First-principles data

compound  symmetry  system  functional  remark  result  measured
rhombohedral ordered Ga₀.₅Al₀.₅P  R3m  Te-for-P substitution (next to 3 Al and 1 Ga), under +4.5% of biaxial strain in the (0001) plane ({111} on the underlying cubic axes), 1 in 14  PW91  doubtful: it includes the strain energy of another functional's geometry  substitution energy E_sub 1.27 eV  -
hexagonal Pd₅Ca  P6/mmm  Na-for-Ca substitution, under +1.6% of biaxial strain in the (0001) plane, 1 in 6  GGA-PBEsol  -  length of lattice vector a 5.341 angstrom; c 4.332 angstrom; mean dopant-site bond length (CN = 18) 3.325 angstrom; ΔV_atom/V_atom -0.127 %  -
trigonal SnO₂(0001) surface  P3₁21  12.8 Å film  GGA-PBE  -  ionisation energy 7.36 eV  SnO2 (P42/mnm): ionisation energy 8.6 eV
monoclinic SnAl₄O₈  C2/m  Pb-for-Al substitution (6-fold site), 8.33% Pb  HSE03  -  theoretical max. energy gap near EF 2.392 eV; theoretical E_gap (HOMO-LUMO) 0.795 eV; net magnetic moment of the simulation cell (spin only) 1 μB; highest spin moment of any atom 0.158 μB  -
trigonal AlNbTi₂C₂  P3m1  neutral Ti vacancy (site 1 of 4), 48-atom cell, from the pure elements  PET-MAD-S 1.6 (machine-learned potential)  -  E_form 4.83 eV  -
PbFCl-type SrFBr(100) surface  -  4.2 Å film  revPBE  -  ionisation energy 6.96 eV  -
tetragonal MoTiN(100) surface  I4̄m2  6.4 Å film  PET-OMAD-S (machine-learned potential)  -  surface energy σ 1.90 J/m2  -
orthorhombic ordered W₀.₅Mo₀.₅Si₂  Cmmm  -  GGA-PBEsol  -  incompressibility 226 GPa  -
orthorhombic ordered Ta₀.₅Nb₀.₅As₀.₅P₀.₅  Imm2  -  GGA-PBEsol  -  average DOS within approximately ±0.2 eV of the Fermi level 0.152 states/eV per atom; mean Fermi velocity ⟨vF⟩ 3.365 10⁵ m/s  -
rhombohedral ordered Na₀.₅Li₀.₅TaO₃  R3  -  r²SCAN+D3(BJ)  -  mean atomic volume 11.8 Å³ per atom  -
monoclinic VW₃O₈  Cm  -  r²SCAN  -  average DOS within approximately ±0.4 eV of the Fermi level 0.325 states/eV per atom  -
trigonal B₃BiAsSb  P3m1  Si-for-As substitution, 1 in 4  revPBE  doubtful: it includes the strain energy of another functional's geometry  substitution energy E_sub 0.07 eV  -